DFT results

compound, symmetry, method, remark, enthalpy of formation [eV per atom], expt.
Ti5Ru, #65, DFT-LDA, doubtful: it includes the strain energy of another functional's geometry, -0.25, -
ordered In0.75Ga0.25Sb, #160, PET-OMat-S (machine-learned potential), -, -0.11, -
AlP, P-6m2, r2SCAN meta-GGA, -, -0.14, "AlP (cubic, F-43m): formation enthalpy -164.4 kJ/mol (298 K)"
Rb2K2BeAs2, #166, DFT (PBEsol), -, -0.38, -
In6BP4As3, R3m, HSE06 hybrid DFT, -, -0.15, -
Zn6SeS5, #157, DFT (PBEsol), -, -0.80, -
MgScAu2Si2, P-6m2, r2SCAN meta-GGA, -, -0.62, -
TlSnSe3, #162, r²SCAN+rVV10, doubtful: it includes the strain energy of another functional's geometry, -0.24, -
WIr, #141, r²SCAN-L, -, -0.12, -
Hg2Mn2S3Te, Pm, DFT (PBEsol), -, -0.18, -
ordered Sr0.5Ca0.5Al2O4, #6, SevenNet-0 (machine-learned potential), -, -3.04, -
Au3BiSe4, #121, optB88-vdW, doubtful: it includes the strain energy of another functional's geometry, 0.06, -